compound; system; theory; remark; interlayer relaxation between cation layers 7 and 8 relative to the bulk (numbered from the surface with the higher vacuum level) [%]
freestanding Hf0.5Zr0.5O2 membrane with (110) faces and 8 cation layers, derived from the monoclinic P21/c polymorph; Hf and Zr in alternate planes, bare; r2SCAN+rVV10; this method missed its lab check; -16.2